Calculated properties

At the DFT (PBEsol) level, Ti4IrRh (P4/mmm) shows a near-Fermi-level density of states (DOS, window half-width ≈ 0.2 eV) of 0.420 states/eV per atom, a G_H of 98.31 GPa, a Young's modulus (Voigt–Reuss–Hill average) of 250.9 GPa, an elastic stiffness constant C11 of 317.8 GPa, an elastic stiffness constant C12 of 126.2 GPa and an elastic stiffness constant C13 of 133.8 GPa.
At the HSE06 hybrid DFT level, N substituting for O (site 2 of 8) in HfTi2VO8 (Cm) (1 in 32) (remark: doubtful) shows a calculated maximum gap around the Fermi energy of 0.776 eV.
At the MS-B86bl level, ordered TaWS0.5Se3.5 (P3m1) shows a near-Fermi-level density of states (DOS, window half-width ≈ 0.4 eV) of 0.354 states/eV per atom.
According to MACE-MPA-0 (machine-learned potential), a neutral vacancy on the Ag sublattice (site 1 of 2) in Ba5Ag2Sn (Fmmm) (32-atom cell, from the pure elements) has a formation energy E_f of 0.82 eV.
At the DFT (PBEsol) level, ordered PuAs0.75P0.25 (Pm-3m) shows an enthalpy of mixing ΔH_mix from the Fm-3m end members PuAs and PuP of 11.27 meV/atom, a ν (Hill average) of 0.249, an aggregate compressional wave velocity V_P of 3.728 km s⁻¹, a S-wave velocity of the polycrystalline material of 2.155 km s⁻¹ and a Debye temperature Θ_D from the average sound velocity of 249.1 K.
According to HSE06 hybrid DFT, the (10-10) facet of Fe3Al (P6_3/mmc) (8.8 Å film) has a work function Φ of 4.39 eV.
According to DFT (PBEsol), Ru substituting for Co in PuCo2 (Fd-3m) (1 in 16) (remark: doubtful) has an a of 6.952 Å, a ⟨d⟩ from the doped site to its 6 NNs of 2.529 Å and a lattice volume change on a per-atom basis of 1.293 %.
At the r2SCAN meta-GGA level, Au on the Ru site in RuNi3Al4 (Cmmm) (1 in 4) shows a substitutional energy of 1.34 eV.
At the DFT (PBEsol) level, a neutral vacancy on the O sublattice (3-fold site) in Sc6BiO12 (R-3) (38-atom cell, from the pure elements) shows a formation energy E_f of -0.56 eV.
At the mBEEF level, the (11-20) facet of YPd2ZnGa2 (P-3m1) (8.5 Å film) (remark: doubtful) shows a near-Fermi-level density of states (DOS, window half-width ≈ 0.2 eV) of 0.447 states/eV per atom.
According to HISS, Hf3Ti2TaN6 (C2/m) has a near-Fermi-level density of states (DOS, window half-width ≈ 0.4 eV) of 0.309 states/eV per atom.
According to HSE06 hybrid DFT, Ra2AsI (R-3m) has an a of 4.974 Å, a c lattice constant of 25.80 Å, a ρ of 5.894 g/cm^3, an average nearest-neighbor distance ⟨d_NN⟩ of 3.481 Å and a separation of the closest pair of atoms of 3.359 Å.